Crystal; Space group; Functional; Mean refractive index change per unit pressure [10⁻³ per GPa]; Maximum stress-optic coefficient [per TPa]; Highest AO figure of merit for longitudinal acoustic waves [10⁻¹⁵ s³/kg]; Maximum Brillouin figure of merit n⁷p²/(ρv) [10⁻⁹ m² s/kg]
orthorhombic germanium(II) iodide (GeI2); Pnma; r²SCAN+rVV10; 154.37; 87.7; 850.21; 9960.6